First-principles data

## Cu1 Hg3 S4 in Pmn21
r2SCAN results
Fermi-level density of states g(E_F) in the presence of SOC: 0.44 per eV per atom

## Sr4PtZn3 in Pmm2
r2SCAN results
Fermi-level density of states g(E_F) in the presence of SOC: 0.65 per eV per atom

## Cs2Cu2IrO6 in R-3m
r2SCAN+U results
Fermi-level density of states g(E_F) in the presence of SOC: 0.43 per eV per atom

## Au6 Ti1 Y1 in Pmm2
r2SCAN results
Fermi-level density of states g(E_F) in the presence of SOC: 0.41 per eV per atom

## Cr1 Fe1 Ir2 in Pmmm
r2SCAN results
Fermi-level density of states g(E_F) in the presence of SOC: 0.47 per eV per atom
E_coh (SOC): 5.45 eV per atom

## SrLa2Sn2 in P4/mbm
r2SCAN results
Fermi-level density of states g(E_F) in the presence of SOC: 0.45 per eV per atom

## Cs2Mg5Pb3 in I4/mmm
r2SCAN results
Fermi-level density of states g(E_F) in the presence of SOC: 0.27 per eV per atom

## Sr2Au3P in Fmmm
r2SCAN results
Fermi-level density of states g(E_F) in the presence of SOC: 0.37 per eV per atom